formula & symmetry & case & method & remark & result \\
\hline
AsH$_3$ adsorbate on hexagonal La$_2$O$_3$(0001) bearing 10.0 OH per nm² from hydroxylation & - & coverage 0.83 per nm², intact & r2SCAN+rVV10 & one of several forms of this termination; the surface is metastable, as it has a lower form; a bond of the surface opens & deformation energy of the surface 0.06 eV; deformation energy of the adsorbate 0.00 eV; interaction energy of the deformed adsorbate and surface -0.44 eV; nonlocal dispersion term of the adsorption energy -0.20 eV; zero-point energy change on adsorption 0.04 eV; highest harmonic wavenumber of the adsorbate 2203 cm-1 \\
reaction H$_3$PO$_4$ + Y(OH)$_2$(OHf(OH)$_3$)(H$_2$O) ⟶ P(O)(OH)$_2$(OHf(OH)$_3$) + Y(OH)$_3$(H$_2$O) (aqueous) & - & undissociated molecules at 1 mol/L in pure water, no explicit solvent & ωB97M-V/SMD//B3LYP-D4 & checked against only a few measurements & Gibbs energy of reaction at 25 °C -14.9 kJ/mol; electronic energy of reaction -3.9 kJ/mol \\
N3≡Ga• dangling bond near the SiO$_2$/GaN polar-face interfaces & - & 0.7 Å into the GaN from interface 1, the Ga face, (0001), of GaN against SiO2, total charge 0, reaction: Ga-H → bare Ga + H on a nearby anion & HISS & one path at one site in one model; not checked against measurements & reaction energy (final less initial state) 2.05 eV \\
amorphous Ga-Zn oxide (Ga:Zn = 2:1) & - & Ga atom (bonded to 4 O; 2.65 Å from the defect) at interstitial H (charge -1; as H on metal; nearest metals Ga at 1.5 Å, Zn at 2.2 Å, Ga at 2.7 Å, Ga at 3.2 Å and Zn at 3.7 Å) & HSE06 on r2SCAN geometries & such values missed their lab check; a learned potential made the glass; usually not the lowest form at this charge & quadrupole coupling C_Q of ⁷¹Ga 15.1 MHz \\
[Ru(SO$_4$)(OH)(H$_2$O)$_4$]⁻(aq) & - & octahedral, singlet, ligand bound by 1 sulfuryl O; ligand, in any protonation state: sulfate & B3LYP-D4/C-PCM with no outer waters & - & highest harmonic wavenumber 3804 cm-1 \\
amorphous oxide with a metal composition of In:Ga:Zn = 2:1:2 & - & Ga atom (bonded to 4 O; 3.81 Å from the defect) at an O vacancy with one H 2.1 Å away (charge -1; as H on metal; the missing O was bonded to 3 In and 1 Zn; the metals nearest to the vacant site are Zn at 1.7 Å, In at 1.7 Å, In at 2.1 Å, In at 2.6 Å and Zn at 3.6 Å) & LAK on r2SCAN geometries & such values missed their lab check; a learned potential made the glass; it may ionize in a larger cell; metals trap two of the electrons, and in HSE06 such forms are almost never as stable as charge +1 & quadrupole coupling C_Q of ⁷¹Ga -16.0 MHz \\
HZO & Pc, no. 7 & C incorporated on the O sublattice, on the O site with 2 Hf + 2 Zr neighbours at a mean 2.19 Å, net spin 1 μB at charge -1 and 0 μB at charge -2 & DD-r2SCAN & one charge is never the lowest (negative U); the host also self-traps holes; from an extrapolated curve; such barriers missed their lab check, and real ones can be far lower & classical capture barrier from the configuration-coordinate curves (hole capture at charge -2) 1.45 eV \\
SiO$_2$/Si$_3$N$_4$ stack & - & O atom (bonded to 2 Si at 1.64 to 1.65 Å with an angle of 115°; 4.7 Å from the defect's centre; 1.4 Å into the amorphous SiO2 from the interface) at an O vacancy (charge 0; 5.2 Å into the amorphous SiO2 from the interface) in a stack & HSE06 ΔSCF & atoms' shifts narrowly missed their lab check; one small model of the interface & core-level O 1s binding-energy shift (relative to the same atom without the defect) 0.02 eV \\
CHOH(ad) on a Mo(110) slab preloaded with 2.3 acac ligands per nm² & - & 1.75 nm² cell, acac: acetylacetonate & rev-vdW-DF2 & this method missed its lab check on clean surfaces; an adsorbed state may be short-lived; the layer has a lower arrangement that the search missed; the clean surface's cell may differ in width & change in adsorption energy from the clean surface (positive if weaker) 0.10 eV \\
zinc blende ZnO with In on 12.5% of the cation sites and compensating vacancies on 6.25% of the cation sites & - & stress-free, one quasi-random Zn39In6O48 cell & r2SCAN+rVV10 & not checked against measurements & lattice constant a 4.559 Å \\
SiCl$_4$* → SiCl$_3$* + Cl* elementary reaction on Si-terminated MnP-type RhSi ((011) facet, axes b < a < c) with an F precoverage of 10.1 per nm² & - & 1.58 nm² cell & harmonic transition-state theory on RPBE//rev-vdW-DF2 & the layer has a lower arrangement that the search missed; the saddle has no imaginary mode on a rigid slab; the surface itself rearranges; counts from the reactant's rearranged layer; the top may be too high, as its layer is in a higher form than the reactant's; may include a further rebuilding of the surface; the saddle is mainly another motion than the bond's breaking; may be too fast, as any rise to the separated fragments isn't counted & log10 of the reaction probability per collision from the gas (300 °C, if the layer doesn't block it) -30.3 \\
gaseous Ti(GeH3)(NMe2)3 & - & name: tris(dimethylamido)(germyl)titanium & ωB97M-V//ωB97X-D3(BJ) & - & root-mean-square radius of the orbital emptied by vertical ionization 1.7 Å \\